LaZr2RuSb [P4/nmm, No. 129] by r2SCAN meta-GGA → density 7.43 g/cm³, energy above competing phases 92 meV/atom, cohesive energy 5.64 eV/atom, states at Fermi level 0.46 per eV per atom
Ni(NO3)2·2H2O [P2_1/c, No. 14] by r2SCAN+U+rVV10 → bulk modulus 33 GPa
HfZrSe3S(10-14) surface [P3m1, No. 156] by r2SCAN meta-GGA → surface energy 0.42 J/m²
Heusler Cu2ZrAl [Fm-3m, No. 225] by r2SCAN meta-GGA → density 6.82 g/cm³, energy above competing phases 7 meV/atom, cohesive energy 4.66 eV/atom, states at Fermi level 0.30 per eV per atom
CsAg2I3 [Pnma, No. 62] by HSE06 hybrid DFT → computed least direct gap 3.36 eV, computed band gap with spin-orbit coupling 3.06 eV
In2TeS4 [I4/m, No. 87] by r2SCAN+rVV10 → density 4.51 g/cm³, energy above competing phases 48 meV/atom, cohesive energy 3.38 eV/atom
La15Pt7Ge9 [P2_1/m, No. 11] by r2SCAN meta-GGA (remark: the magnetic order is undecided) → largest atomic moment 0.30 μB, magnetisation 0.02 T, size of the spin polarisation at Fermi level 4 %, lead of parallel spins over the best other order -9 meV per magnetic atom
full-Heusler Fe2NbAl(111) surface, NSP calculation by r2SCAN meta-GGA (remark: may be polar) → surface energy 3.52 J/m²
LaAgAl3(112) surface [I4mm, No. 107] by r2SCAN meta-GGA → surface energy 1.15 J/m²
Nb2W2O11 [C2/m], (001) surface by r2SCAN+rVV10 → semilocal ionisation energy 9.08 eV, semilocal electron affinity 6.85 eV
Sc2Fe3Al [P63/mmc], (10-12) surface by r2SCAN meta-GGA → surface energy 1.85 J/m²
lithium metavanadate [Pnma, No. 62] by r2SCAN meta-GGA → volume 11.7 Å³ per atom
Mg2VO3 [P-3m1] by r2SCAN+U → magnetic moment 0.00 μB per atom
zinc-blende InSb [F-43m], (210) surface by r2SCAN+rVV10 → surface energy 0.66 J/m²
Pd5Pb3 [C2/c], (31-1) surface by r2SCAN meta-GGA → work function 4.23 eV
Na14Tl(001) surface [P4_2/mnm, No. 136] by r2SCAN meta-GGA → surface energy 0.24 J/m²
LaThRu2 [Pmmn] by r2SCAN meta-GGA → formation energy -0.31 eV per atom
CeThO4 [P-3m1] by r2SCAN+rVV10 → magnetic moment 0.00 μB per atom
BiSc2SbO8 [P2/c, No. 13] by r2SCAN+rVV10 → density 6.32 g/cm³, energy above competing phases 21 meV/atom, cohesive energy 5.46 eV/atom
KNa3Ga4O8 [P-4, No. 81] by HSE06 hybrid DFT → computed band gap with spin-orbit coupling 4.54 eV, density 3.92 g/cm³, energy above competing phases 29 meV/atom
GeB3O6 [Pa-3, No. 205] by r2SCAN meta-GGA → shear modulus 10 GPa, Young's modulus 22 GPa
A-type lanthanum oxide(01-11) surface by RPBE (remark: on (01−11), next to La and O) → barrier to splitting gaseous H2 in RPBE 0.27 eV, transition-state energy for splitting H2 in RPBE 0.27 eV, energy of H2's fragments side by side in RPBE 0.07 eV
GdMgZn2N16H32Cl8 [P2/m, No. 10] by r2SCAN+rVV10 → largest atomic moment 7.22 μB, magnetisation 0.00 T, lead of parallel spins over the best other order -4 meV per magnetic atom
Sr7Pb2Ta2N6 [C2, No. 5] by HSE06 hybrid DFT → computed band gap 0.66 eV